Computed values

Q: What does transition-state theory on r2SCAN+rVV10 give for the reaction HfCp2Me2 → Hf(C5H5)2Me* + Me* (HfCp2Me2 = bis(cyclopentadienyl)dimethylhafnium) at a full inhibitor layer of trimethoxy(propyl)silane (bound by Si(nPr)(OMe)3 → SiC5H13O2* + CH2O* + ½ H2; 2.0 per nm²) on bare W(110) (1.48 nm² cell, gas at 10 Pa) (remark: not checked against measurements; a product has no bond to the surface, and might desorb; an unconfirmed saddle; the inhibitors move aside, over an unknown barrier; the product can fall back, so it assumes a further step that takes 1 s; with estimated vibrations)?
A: The log10 of the net rate per site in s⁻¹, ignoring competing reactions (150 °C) is -14.0, the log10 of the net rate per site in s⁻¹, ignoring competing reactions (250 °C) is -12.7 and the log10 of the net rate per site in s⁻¹, ignoring competing reactions (350 °C) is -13.2.

Task: estimate the transition-state theory on optB88-vdW//r2SCAN+rVV10 result for the reaction W(CO)6 → W(CO)5* + CO on a-Si3N4 surface bearing 4.3 NH2 groups and 4.3 NH groups per nm² (in-plane cell area 1.16 nm², pressure of the gas 10 Pa) (remark: r2SCAN+rVV10 missed its lab check on sticking probabilities; its edge-sharing tetrahedra may be unusually reactive; one patch of a glass that a learned potential made; the slab has a lower form; with estimated vibrations).
Answer: log10 of the net rate per site in s⁻¹, ignoring competing reactions (150 °C) -8.4, log10 of the net rate per site in s⁻¹, ignoring competing reactions (250 °C) -6.9, log10 of the net rate per site in s⁻¹, ignoring competing reactions (350 °C) -5.9 and log10 of the net rate per site in s⁻¹, ignoring competing reactions (450 °C) -5.1

Q: What does transition-state theory on HSE06-D3(BJ)//r2SCAN+rVV10 give for the reaction O-H* + Mo(PhEt)2 → O-Mo(PhEt)(PhEt·H)* (Mo(PhEt)2 = bis(ethylbenzene)molybdenum) at a full inhibitor layer of (dimethylamino)trimethylsilane (bound by SiMe3(NMe2) + H* → SiC3H9* + C2H7N; 2.7 per nm²) on amorphous Al2O3 with 7.2 OH/nm² (in-plane cell area 1.11 nm², pressure of the gas 10 Pa) (remark: not checked against measurements; a spectator ligand has slipped on or left its metal; crowded by its periodic images; one patch of a glass that a learned potential made; the product can fall back, so it assumes a further step that takes 1 s; the slab has a lower form; with estimated vibrations)?
A: The log10 of the net rate per site in s⁻¹, ignoring competing reactions (150 °C) is -48.5, the log10 of the net rate per site in s⁻¹, ignoring competing reactions (250 °C) is -42.3 and the log10 of the net rate per site in s⁻¹, ignoring competing reactions (350 °C) is -38.1.

Task: estimate the transition-state theory on HSE06-D3(BJ)//r2SCAN+rVV10 result for the reaction [C6H4N3]* + Ru(EtCp)2 → EtCp* + [C6H4N3]Ru(EtCp) (Ru(EtCp)2 = bis(ethylcyclopentadienyl)ruthenium) at a full inhibitor layer of benzotriazole (bound by benzotriazole + OH* → C6H4N3* + H2O; 2.1 per nm²), less one molecule per cell, on amorphous SiO2 with 4.1 OH/nm² (in-plane cell area 1.45 nm², pressure of the gas 10 Pa) (remark: not checked against measurements; from a constrained structure, not a true saddle; one patch of a glass that a learned potential made; the reference layer relaxed to a lower form; the separated products may be too high; the slab has a lower form; with estimated vibrations).
Answer: log10 of the net rate per site in s⁻¹, ignoring competing reactions (150 °C) -29.6, log10 of the net rate per site in s⁻¹, ignoring competing reactions (250 °C) -23.3 and log10 of the net rate per site in s⁻¹, ignoring competing reactions (350 °C) -19.0

Task: estimate the transition-state theory on r2SCAN+rVV10 result for the reaction [C5H5N]* + Ru(tmm)(CO)3 → [C5H5N]Ru(tmm)(CO)2* + CO (Ru(tmm)(CO)3 = tricarbonyl(trimethylenemethane)ruthenium) at a full inhibitor layer of pyridine (bound by pyridine → pyridine*; 2.5 per nm²) on clean Ru(0001) (in-plane cell area 1.57 nm², pressure of the gas 10 Pa) (remark: not checked against measurements; an unconfirmed saddle; with estimated vibrations).
Answer: log10 of the net rate per site in s⁻¹, ignoring competing reactions (150 °C) -13.5, log10 of the net rate per site in s⁻¹, ignoring competing reactions (250 °C) -11.2 and log10 of the net rate per site in s⁻¹, ignoring competing reactions (350 °C) -9.6

Task: estimate the transition-state theory on rev-vdW-DF2//r2SCAN+rVV10 result for the reaction O-H* + HfCl4 → O-HfCl3* + HCl at a full inhibitor layer of butylamine (bound by BuNH2 + OH* → C4H10N* + H2O; 4.2 per nm²), less one molecule per cell, on amorphous HfO2 with 6.7 OH per nm² (1.19 nm² cell, gas at 10 Pa) (remark: not checked against measurements; an unconfirmed saddle; one patch of a glass that a learned potential made; the separated products may be too high; with estimated vibrations).
Answer: log10 of the net rate per site in s⁻¹, ignoring competing reactions (150 °C) 1.3, log10 of the net rate per site in s⁻¹, ignoring competing reactions (250 °C) 3.5 and log10 of the net rate per site in s⁻¹, ignoring competing reactions (350 °C) 4.0